Calculated properties

| Formula | Symmetry | System | Method | Remark | Density of electronic states g(E) within roughly 0.2 eV on either side of the Fermi level [states/eV per atom] |
|---|---|---|---|---|---|
| PdAu2 | I4/mmm | (001) surface, 6.0 Å film | DFT (PBE) | doubtful: the k-mesh, or the interpolation on it, may be too coarse | 0.449 |